Formula; Functional; Remark; Diffusion barrier of the Zn interstitial or interstitialcy along [001] [eV]; Diffusion barrier of the Zn interstitial or interstitialcy along [1-30] [eV]
diffusive transport of zinc along the Σ5[001](310) symmetric tilt GB in molybdenum (bcc); RPBE; the same calculation in r2SCAN missed its lab check; 1.10; 1.10